Calculated properties

- orthorhombic BaSr₂RuO₅ in Immm, #71: r2SCAN field gradient Vzz (Ba) 14.8 ×10²¹ V/m², field gradient's asymmetry (Ba) 0.04, quadrupole coupling size (Ba) 84.5 MHz, highest NQR line (Ba) 42.3 MHz, field gradient Vzz (Sr) -6.32 ×10²¹ V/m², field gradient's asymmetry (Sr) 0.38
- monoclinic Ca₂ScUS₆ in P2₁/c, #14: r2SCAN net magnetic moment 0.00 μB per atom
- trigonal RbAgThCl₆ in P-31c, #163: r2SCAN+rVV10 shifted to the HSE06 gap refractive index at 589 nm (across c) 1.70, refractive index at 589 nm (along c) 1.68
- monoclinic C₆H₁₈O₆OsP₃S₆ in C2/c, #15: r2SCAN+rVV10 site moments (Os) 0.59 μB